Computed values

VTi3C4 (No. 221) by r2SCAN-L => DOS near E_F (about ±0.4 eV) 0.309 states/eV per atom
ZrTiGe (No. 129) by HSE12 => computed VBM–CBM gap 0.0 eV
Zn2PtLa (No. 160) by DFT-r2SCAN => DOS near E_F (about ±0.2 eV) 0.595 states/eV per atom, average Fermi velocity 4.540 10⁵ m/s, orientationally averaged unscreened plasma frequency 4.533 eV, Drude ħω_p (ab-plane component) 5.150 eV, ħω_p,c 2.934 eV, orientation-averaged ρλ product 13.51 10⁻¹⁶ Ω m²
Hf3C2 (No. 166) by MACE-MPA-0 (machine-learned potential) => mean atomic volume 15 Å3/atom
AlZn3Sc4 (No. 166) by optPBE-vdW => mean atomic volume 19 Å3/atom
WPdP2 (No. 194) by DFT-PBEsol => bulk modulus B_0 200 GPa
Ti2TaSi3C6 (No. 156) by MS2 => ΔE_f 0.0 eV per atom
Al2Mn7 (No. 164) by DFT-PBEsol (remark: doubtful) => mean atomic volume 11 Å3/atom
Al3InSc2N6 (No. 164), -0.8% biaxial strain parallel to (0001) by DFT-r2SCAN (remark: without LO-TO splitting) => ω_max(Γ) 770 cm⁻¹
Hg2Cd5S6Se (No. 44), -2% [100] uniaxial strain by DFT-HSE06 => mean atomic volume 26 Å3/atom
Sr2AsCl (No. 166) by RPA@r2SCAN => ΔE_f -1.9 eV per atom
InCu2BS4 (No. 82) by DFT-PBEsol => ΔE_f -0.4 eV per atom
In2B2P3As (No. 115) by DFT-r2SCAN => crystallographic density D_x 4.735 g cm⁻³, nearest-neighbor distance averaged over all atoms 2.248 angstrom, lattice parameter a 3.623 angstrom, lattice constant c 11.20 angstrom, average B-site bond length (4 nearest neighbors) 2.097 angstrom
In2RhPt (No. 123) by optB86b-vdW => DOS near E_F (about ±0.2 eV) 0.437 states/eV per atom
Sr2AlO3H (I4mm), +3% biaxial strain in the (110) plane, other dimensions held by DFT-PBEsol (remark: without LO-TO splitting) => ω_max(Γ) 844 cm⁻¹
WCd2MgO6 (No. 146), +4.5% shear deformation between [0001] and [11-20] by DFT-HSE06 => computed VBM–CBM gap 4.0 eV
ZnBeTe2 (No. 122) by DFT-r2SCAN (remark: without LO-TO splitting) => ω_max(Γ) 463 cm⁻¹
Cr2MnSe4 (No. 2) by DFT-HSE06 (remark: doubtful) => ΔE_f -0.9 eV per atom
ordered AlP0.75Sb0.25 (No. 38), -1.2% [100] uniaxial strain by PET-OMAD-S (machine-learned potential) => strain-induced change in total energy 0.865 meV/atom, axial stress under uniaxial loading (tensile positive) -1.026 GPa
SnCuPd2 (No. 139), -1.5% biaxial strain parallel to (010) by DFT-PBEsol => computed VBM–CBM gap 0.0 eV
Hf2TeSeS8 (No. 2) by HSE06+D3(BJ) => hole eff. mass (directional harmonic avg.) 0.305 m_0, shear modulus (VRH average) 30.16 GPa, Hill-averaged Young's modulus 73.42 GPa, ω_max(Γ) of the simulation cell 346.0 cm⁻¹, Poisson's ratio (Voigt–Reuss–Hill average) 0.217
WZ gallium(III) arsenide by DFT-PBEsol => C33 154.7 GPa, C44 34.70 GPa, Poisson's ratio (Voigt–Reuss–Hill average) 0.245, hardness (Vickers, empirical estimate) 6.460 GPa, polycrystalline P-wave velocity 4.888 km s⁻¹, transverse acoustic velocity v_T in polycrystalline form 2.842 km s⁻¹ [expt.: GaAs (F-43m): Poisson's ratio = 0.24, microindentation hardness = 721 kgf/mm², longitudinal speed of sound = 5.15 km/s (acoustic velocity for backward Brillouin scattering), transverse speed of sound = 3.35 km/s (300 K)]
CuC2N2Se2 (No. 2), using the CuC2N2S2 cell parameters by r2SCAN+D4 => magnetic moment 0.1 μ_B/atom
Mg3NBi (No. 221), pressure: 5 GPa by DFT (LDA) => mean atomic volume 16 Å3/atom